Calculated properties

With HSE06 on r2SCAN geometries, we obtain for an In atom (bonded to 5 O; 2.84 Å from the defect) at an O vacancy holding one H (charge +1; as H on metal; the missing O was bonded to 1 In and 2 Zn; nearest metals Zn at 1.8 Å, Zn at 1.9 Å, In at 2.8 Å, Zn at 2.8 Å and Zn at 3.3 Å) in amorphous InGaZnO_x (In/Ga/Zn molar ratio 1/1/2) (remark: such values missed their lab check, which had only other elements; a learned potential made the glass) a ¹¹⁵In quadrupolar coupling constant C_Q of -483 MHz. Calculations on an In atom (bonded to 6 O; 2.60 Å from the defect) at interstitial H (charge -1; as a hydroxyl; nearest metals In at 2.5 Å, Zn at 2.5 Å, In at 2.6 Å, In at 2.6 Å and Zn at 2.7 Å) in amorphous In-Ga-Zn oxide (In:Ga:Zn = 2:1:1) with HSE06 on r2SCAN geometries (remark: such values missed their lab check, which had only other elements; a learned potential made the glass; metals trap two of the electrons, and in HSE06 such forms are almost never as stable as charge +1) yield a ¹¹⁵In quadrupolar coupling constant C_Q of -125 MHz.